{"compound": "attack of HF in water that breaks the Si-Si bond of Si(GeH3)2(OH)-SiH3 (a model cluster for SiGe)", "system": "1 M etchant, 3 more waters treated explicitly, associative channel, distinct from the lowest-lying path found", "method": "LC-ωPBE-D3(BJ)/SMD//B3LYP-D4", "remark": "this method missed its lab check", "maximum Gibbs energy rise from the reactants or any minimum to a later transition state at 25 °C [kJ mol⁻¹]": 111.2}
{"compound": "MoN (molybdenum mononitride)", "space_group": "#62", "system": "molybdenum vacancy (v_Mo) diffusion, diffusion of a constituent element, unit-cell lengths b < c < a", "method": "HSE06 on r2SCAN geometries", "remark": "not checked against measurements; the perfect host can distort, which makes this less sure; a lower path may be missing; a hybrid on so coarse a k-mesh is unreliable in a metal; activation energies built on it missed their lab check", "barrier to long-range 3D migration [eV]": 2.50}
{"compound": "amorphous oxide of In and Zn in the atomic ratio 1:3", "system": "O atom (bonded to 2 In and 2 Zn at 1.90 to 2.19 Å), defect-free, melt-quenched sample 2", "method": "r2SCAN with semicore states", "remark": "such values missed their lab check; a learned potential made the glass", "¹⁷O C_Q [MHz]": 2.52}
{"compound": "beta-gallium oxide", "system": "C_O defect, Cs-symmetric center with net charge -1 at a 3-coordinated oxygen position", "method": "HSE06 at r2SCAN's lattice", "⟨d(C–Ga)⟩ over 3 Ga neighbors of the defect C [Å]": 1.879}
{"compound": "Si (silicon)", "space_group": "#227", "system": "slip by 1/2[1-10] on (111), glide-set slip", "method": "PBEsol on r2SCAN geometries", "remark": "not checked against measurements", "unstable SFE with out-of-plane relaxation only [mJ/m²]": 4293}
{"compound": "fluorite-type PtAl2", "space_group": "Fm-3m", "method": "PBEsol + Boltzmann transport", "remark": "the same calculation in r2SCAN missed its lab check", "EMFP at 295 K (ρλ product / phonon-limited resistivity) [nm]": 12.4, "electronic mean free path at 295 K, weighted by contribution to the current [nm]": 13.8}
{"compound": "clean Pt(111)", "system": "reaction HfCl4 → HfCl3* + Cl* at a full inhibitor layer of trimethoxy(propyl)silane (bound by Si(nPr)(OMe)3 → SiC6H15O3* + ½ H2; 1.8 per nm²), 1.67 nm² supercell", "method": "rev-vdW-DF2//r2SCAN+rVV10", "remark": "not checked against measurements; the top may be a constrained point on the way into the layer", "transition-state energy relative to the separated reactants [eV]": -0.51, "change in transition-state energy due to the inhibitor (inhibited − uninhibited, most favorable site on each) [eV]": 0.69}
{"compound": "HfC (hafnium carbide)", "space_group": "#225", "system": "Cu_Hf defect, element-rich limits at μi = μi(pure element) or where a vacancy formation energy reaches zero, other compounds neglected", "method": "RPBE on r2SCAN geometries", "remark": "not checked against measurements", "dissolution energy of Cu from bulk Cu (Hf-rich) [eV]": 5.98, "dissolution energy of Cu from bulk Cu (C-rich) [eV]": 4.86}
{"compound": "W (tungsten)", "space_group": "#229", "system": "randomly placed interstitial H atoms, 6.0 for every 100 atomic sites of the perfect crystal", "method": "GGA-PBEsol", "RMS atomic displacement from lattice sites [Å]": 0.04, "largest principal strain against the perfect crystal at equal volume (in any cell, uncertain by up to 2 points) [%]": 0.1, "average interstitial–W coordination number": 4}
{"compound": "amorphous InGaZnO4", "system": "Zn atom (bonded to 3 O and 1 H; to 4 O without the defect; 1.74 Å from the defect) at interstitial H (charge -1; as H on metal; nearest metals Ga at 1.7 Å, Zn at 1.7 Å, Ga at 3.0 Å, In at 3.3 Å and Ga at 3.4 Å)", "method": "r²SCAN", "remark": "such values missed their lab check; a learned potential made the glass; the structure isn't a minimum in HSE06; usually not the lowest form at this charge", "C_Q (e²qQ/h) of ⁶⁷Zn [MHz]": -18.7, "η (EFG)": 0.02}
{"compound": "In-Ga-Zn oxide (amorphous, 1:2:1 metal atomic ratio)", "system": "O atom (bonded to 2 In and 1 Zn; 2.61 Å from the defect) at interstitial H (charge +1; as a hydroxyl; nearest metals Zn at 2.5 Å, Zn at 2.5 Å, Zn at 2.5 Å, Ga at 3.2 Å and Ga at 3.2 Å)", "method": "r²SCAN", "remark": "such values missed their lab check; a learned potential made the glass", "¹⁷O C_Q [MHz]": 5.70, "η (EFG)": 0.15}
{"compound": "amorphous In-Ga-Zn oxide (In:Ga:Zn = 5:1:6)", "system": "O atom (neighbours Ga at 2.02 Å (which has 4 O), Zn at 2.03 Å (4 O), In at 2.14 Å (5 O), In at 2.15 Å (5 O); 2.39 Å from the defect) at an O vacancy (charge 0; the missing O was bonded to 1 In, 1 Ga and 2 Zn; nearest metals Ga at 1.7 Å, In at 1.8 Å, Zn at 1.9 Å, Zn at 2.8 Å and Zn at 2.9 Å)", "method": "LAK with a full core hole on r2SCAN geometries", "remark": "such values missed their lab check; a learned potential made the glass", "change in oxygen K-edge X-ray absorption onset energy from that of the same atom without the defect [eV]": -0.29, "O K-edge absorption centroid shift relative to the same atom without the defect [eV]": 0.00}